Computed values

Within HSE06+D3, S1 Se9 Zr5 [P3m1] (at 3 GPa) is found to have a mean atomic volume of 23.4 A^3/atom.